First-principles data

Na2BrI in P4/mmm by r²SCAN => calculated energy band gap 4.62 eV
Be2Cd3Se2Te3 in R3m by r²SCAN => E_form -0.50 eV/atom
TaTi5C4 in P3m1 by MACE-MPA-0 (machine-learned potential) => V/N 12.6 A^3/atom
MgCd2Zn3Te6 in Cm, biaxially strained by -2.25% in the (010) plane, cell otherwise fixed by GGA-PBEsol => calculated minimum vertical band gap 1.021 eV
D022 VAl3 in I4/mmm, (110) biaxial strain, ε = +2% by HSE => calculated energy band gap 0.00 eV
Ti5Fe in Cmmm by GGA-PBEsol (remark: doubtful: two programs disagree under PBEsol) => electronic density of states near the Fermi level (within about 0.2 eV) 1.202 states/eV per atom
Nb3B4 in Immm, +1.2% axial strain in the [100] direction by GGA-PBEsol => electronic density of states near the Fermi level (within about 0.2 eV) 0.288 states/eV per atom, elastic strain energy 2.255 meV/atom, uniaxial stress σ (positive in tension) 5.981 GPa
PtCoNi14 in Amm2 by MACE-MPA-0 (machine-learned potential) => V/N 11.3 A^3/atom